DFT results

[r2SCAN] Pt2NiCo (space group P4/mmm): compression modulus = 226 GPa